crystal; symmetry; case; method; remark; density of states within about 0.2 eV of the Fermi level [states/eV per atom]
FeB-type TiSi; Pnma; -; PW91; -; 0.312
hexagonal molybdenum mononitride (MoN); #194; (10-10) surface, 4.9 Å thick film; PBEsol; -; 0.533
titanium dioxide (TiO2); -; (110) slab, around 12 angstroms thick, outermost oxygen swapped out for sulfur; r2SCAN; doubtful; 0.156
alpha-tantalum(110) surface; -; 7.0 Å thick film; PBE; -; 1.371